Computed values

At the GGA-PBE level, a substitutional manganese impurity at the ruthenium site (MnRu) (site 6 of 7) in trigonal Ir3 Ru7 [P3m1] (x_Mn = 14.3%) shows a density of electronic states g(E) within roughly 0.4 eV on either side of the Fermi level of 0.892 states/eV per atom. According to PBE+D3(BJ), Sn2S2SeTe [P3m1] has a density of electronic states g(E) within roughly 0.4 eV on either side of the Fermi level of 0.251 states/eV per atom.